DFT results

crystal  system  functional  remark  result
α-cristobalite SiO2(101) slab with single (Q3) silanols at a coverage of 4.9 nm⁻²  O atom (in C3H9O3Si; bonded to 2 O) of the adsorbed product of the step O-SiMe3* + O3 → O-SiMe2(OOOMe)* (earlier: SiMe3(NMe2) binds at O-H and loses NMe2 as HNMe2), adsorbed at an areal density of 0.61/nm²  HSE06 ΔSCF on r2SCAN+rVV10 geometries  its lab check passed, but had no case like this; the product may have lower forms; less sure, as electrons probably drifted into a level that the hole pulls down  O 1s BE (vs. E_vac of the adsorbate-free surface, one-point calibration to experiment) 541.17 eV; O 1s CLS relative to the substrate component 3.22 eV
clean α-Al2O3(0001) slab  O atom (in C2H3O2; bonded to C; accepting an H bond from O) of reacted acetic acid (split into C2H3O2 (on Al) and H (on O)), adsorbed at an areal density of 0.73/nm²  HSE06 ΔSCF on r2SCAN+rVV10 geometries  other products may be lower  O 1s BE (vs. E_vac of the adsorbate-free surface, one-point calibration to experiment) 537.06 eV; O 1s CLS relative to the substrate component 1.82 eV
amorphous HfO2 with 6.7 OH groups/nm²  O atom (bonded to C, and to 2 Hf of the surface) of intact adsorbed MeCHO, adsorbed at an areal density of 0.84/nm²  PBEsol ΔSCF on r2SCAN+rVV10 geometries  its lab check passed, but had no case like this; one small patch, and a learned potential made the glass; a bond of the surface opens  O 1s BE (vs. E_vac of the adsorbate-free surface, one-point calibration to experiment) 536.02 eV; O 1s CLS relative to the substrate component 1.51 eV
bare Si(100) p(2×2) surface with tilted dimers  O atom (in OH; bonded to H, and to Si of the surface; one of 2 alike) of reacted H2O2 (split into 2 × OH (on Si)), adsorbed at an areal density of 0.85/nm²  HSE06 ΔSCF on r2SCAN+rVV10 geometries  other products may be lower  O 1s BE (vs. E_vac of the adsorbate-free surface, one-point calibration to experiment) 536.99 eV